Calculated properties

compound & symmetry & method & Bader partial charge averaged over Ca sites [e] & Bader partial charge averaged over Pt sites [e] & Bader partial charge averaged over Ga sites [e] & Bader partial charge averaged over Si sites [e] \\
\hline
Ca2Pt3GaSi4 & P-4m2 & r²SCAN & 1.42 & -1.88 & 0.21 & 0.65 \\